Calculated properties

With optPBE-vdW, we obtain for hexagonal AlGaLa (P6_3/mmc) (remark: without LO-TO splitting) a top optical phonon of 322 cm-1.

With PBEsol, we obtain for tetragonal RbKCs2Se2 (P-4m2) (remark: without LO-TO splitting) a top optical phonon of 107 cm-1.

Calculations on rhombohedral Al2Ga2BP5 (R3m) with r2SCAN (remark: without LO-TO splitting) yield a top optical phonon of 725 cm-1.

Calculations on rhombohedral ordered Mg0.2Cd0.8Se (R3m) (biaxially strained by +1.2% in the (0001) plane) with HSE06 (remark: without LO-TO splitting) yield a top optical phonon of 297 cm-1.

Calculations on Ge4Si (R3m) with GFN1-xTB (tight binding) (remark: without LO-TO splitting) yield a top optical phonon of 318 cm-1.

Calculations on monoclinic MoW2S6 (Cm) with GFN1-xTB (tight binding) (remark: doubtful: it relaxed to a cell whose proportions differ from the given one's by over 8%; without LO-TO splitting) yield a top optical phonon of 436 cm-1.

With vdW-DF3-opt2, we obtain for cubic GaIrGe (F-43m) (in the unit cell of CoGaGe) (remark: without LO-TO splitting) a top optical phonon of 240 cm-1.

Calculations on tetragonal AuNiTaTi (P4mm) with SevenNet-l3i5 (machine-learned potential) (remark: without LO-TO splitting) yield a top optical phonon of 238 cm-1.

With r2SCAN, we obtain for tetragonal ZrCu4Te4 (I-42m) (remark: without LO-TO splitting) a top optical phonon of 250 cm-1.

With PET-OMat-S (machine-learned potential), we obtain for tetragonal ZnPdV4 (P4/mmm) (remark: without LO-TO splitting) a top optical phonon of 289 cm-1.

Calculations on trigonal NbTaS2Se2 (P3m1) with rVV10 (remark: without LO-TO splitting) yield a top optical phonon of 357 cm-1.

Calculations on hexagonal Nb4B2SnS (P-6m2) with r2SCAN (remark: without LO-TO splitting) yield a top optical phonon of 648 cm-1.